Simulation summary

[PBEsol] Pt3Al (space group Pm-3m), Au substituting for Pt, 1 in 24: density of states within about 0.4 eV of the Fermi energy = 0.573 states/eV per atom
[LDA] Li2CuAs (space group P-3m1), Zn substituting for Li, 1 in 36: density of states within about 0.4 eV of the Fermi energy = 0.079 states/eV per atom
[r²SCAN+SOC] MgSc2Ru4Al (space group P4/mmm), neutral Al vacancy (V_Al), periodic cell with 32 atoms: density of states within about 0.4 eV of the Fermi energy = 0.735 states/eV per atom
[r²SCAN] La2RuIrP2O2 (space group P-4m2): density of states within about 0.4 eV of the Fermi energy = 0.161 states/eV per atom
[LDA] CaYIr4 (space group F-43m), Lu substituting for Y (Lu_Y), site fraction 1/4: density of states within about 0.4 eV of the Fermi energy = 0.760 states/eV per atom
[BEEF-vdW] WRh2 (space group P21/m): density of states within about 0.4 eV of the Fermi energy = 0.733 states/eV per atom
[HISS] TaNb14Rh (space group P4/mmm), neutral Rh antisite on the Nb site (Rh_Nb) (site 5 of 5), periodic cell with 32 atoms: density of states within about 0.4 eV of the Fermi energy = 0.846 states/eV per atom
[OFR2] TiAu9 (space group C2/m): density of states within about 0.4 eV of the Fermi energy = 0.457 states/eV per atom
[HISS] W2RhCo (space group I4/mmm), vanadium substituting for W, site fraction 1/16: density of states within about 0.4 eV of the Fermi energy = 0.389 states/eV per atom
[r²SCAN] ZrIr5P (space group P4/mmm), Hf substituting for Zr (Hf_Zr), site fraction 1/4: density of states within about 0.4 eV of the Fermi energy = 0.524 states/eV per atom
[r²SCAN] Rh2NiAl3 (space group P4/mmm), neutral Ni vacancy (V_Ni), periodic cell with 24 atoms: density of states within about 0.4 eV of the Fermi energy = 0.311 states/eV per atom
[r²SCAN+SOC] Sn3Ge2 (space group F222): density of states within about 0.4 eV of the Fermi energy = 0.061 states/eV per atom
[r²SCAN-L] Au4In3Sn2Sb (space group P3m1), neutral Au antisite on the In site (Au_In) (site 1 of 3), periodic cell with 30 atoms: density of states within about 0.4 eV of the Fermi energy = 0.394 states/eV per atom
[LDA] ScAgGe (space group P-6m2): density of states within about 0.4 eV of the Fermi energy = 0.382 states/eV per atom
[r²SCAN] Pd6Au5In (space group Immm), neutral In antisite on the Pd site (In_Pd) (next to 6 Au, 2 In and 4 Pd), periodic cell with 36 atoms: density of states within about 0.4 eV of the Fermi energy = 0.313 states/eV per atom
[HISS] Y2Pd6B (space group P4/mmm): density of states within about 0.4 eV of the Fermi energy = 0.275 states/eV per atom
[N12] Pd9GaSn2 (space group I4mm), neutral Pd vacancy (V_Pd) (site 4 of 6), periodic cell with 24 atoms: density of states within about 0.4 eV of the Fermi energy = 0.396 states/eV per atom
[PBEsol] RuFeP2 (space group Pmc21): density of states within about 0.4 eV of the Fermi energy = 0.484 states/eV per atom, spin polarisation near the Fermi level = -10.53 %, shear modulus (VRH average) = 123.9 GPa, E_Hill = 316.1 GPa, largest atomic spin magnetic moment = 0.166 μ_B, Poisson's ratio (Voigt–Reuss–Hill average) = 0.276
[r²SCAN+D3(BJ)-ATM] L12 NbRu3, Zr substituting for Nb (Zr_Nb), dopant: Zr, 25%: density of states within about 0.4 eV of the Fermi energy = 1.057 states/eV per atom
[HSE06] La3Ga3Al (space group P-1), neutral Ga vacancy (V_Ga) (next to 2 Ga), periodic cell with 28 atoms: density of states within about 0.4 eV of the Fermi energy = 0.614 states/eV per atom
[HSE06] Ti8C4N3O (space group R-3m), neutral O interstitial (O_i), periodic cell with 32 atoms: density of states within about 0.4 eV of the Fermi energy = 0.253 states/eV per atom
[r²SCAN] TiRhP (space group P31m), neutral Ti vacancy (V_Ti), periodic cell with 27 atoms: density of states within about 0.4 eV of the Fermi energy = 0.700 states/eV per atom
[HSE03] HfTi2NbN4 (space group P4mm), B substituting for N (B_N) (next to 1 Hf, 4 Nb and 1 Ti), site fraction 1/16: density of states within about 0.4 eV of the Fermi energy = 0.334 states/eV per atom
[PBEsol] YTiNbIr2 (space group I-4m2), Au substituting for Ir, 1 in 10: density of states within about 0.4 eV of the Fermi energy = 0.698 states/eV per atom